First-principles data

[r²SCAN] Ba2Au3Si (barium gold silicide) (space group Pmm2), neutral vacant Ba site (next to 8 Au and 4 Si), periodic cell with 24 atoms: DOS within ~0.4 eV of EF = 0.506 states/eV per atom
[HSE06] CoPtO2 delafossite: DOS within ~0.4 eV of EF = 0.082 states/eV per atom
[PBEsol] intermetallic Y3Au7Ga4 (space group P-1), Si atom occupying a Ga lattice site (5-fold site), 1 out of 8: DOS within ~0.4 eV of EF = 0.478 states/eV per atom
[PBEsol] W4Mo5 (space group I4/mmm), Re substituting for W, 1 in 12: DOS within ~0.4 eV of EF = 0.612 states/eV per atom
[BEEF-vdW] Sr2CaNi7B2 (strontium calcium nickel boride) (space group C2/m), Pt atom occupying a Ni lattice site (6-fold site), 1 out of 21: DOS within ~0.4 eV of EF = 0.373 states/eV per atom
[rev-vdW-DF2] TaMo3S3Se5 (space group P3m1): DOS within ~0.4 eV of EF = 0.241 states/eV per atom
[MGGAC] intermetallic MgScGa (space group P31m): DOS within ~0.4 eV of EF = 0.278 states/eV per atom
[r²SCAN] Ta5WC6 (space group C2/m), Ge substituting for C (next to 4 Ta and 2 W), 1 in 18: DOS within ~0.4 eV of EF = 0.338 states/eV per atom
[r²SCAN] TiMo2S6 (titanium molybdenum sulfide) (space group Cm), Bi atom occupying a Mo lattice site (site 2 of 2), 1 out of 6: DOS within ~0.4 eV of EF = 0.327 states/eV per atom
[HSEsol] IrGe2 (iridium germanide) (space group Fm-3m): DOS within ~0.4 eV of EF = 0.365 states/eV per atom
[optPBE-vdW] intermetallic NbMoAg2Al4 (space group Pmm2), Cu atom occupying an Ag lattice site (next to 2 Ag, 6 Al, 2 Mo and 2 Nb), 1 out of 8: DOS within ~0.4 eV of EF = 0.660 states/eV per atom
[LDA] ordered Ba0.5Sr0.5 (space group P63/mmc), neutral vacant Ba site, periodic cell with 36 atoms: DOS within ~0.4 eV of EF = 1.586 states/eV per atom